DFT results

[DFT (PBEsol)] Nb4Mo3Ru (space group Pmmm): Debye temperature (elastic) = 418.9 K
[r2SCAN+D3(BJ)-ATM+SOC] BaSe3 (space group P4/mbm) (remark: doubtful: it includes the strain energy of another functional's geometry): energy relative to the P-421m phase = 89.83 meV atom⁻¹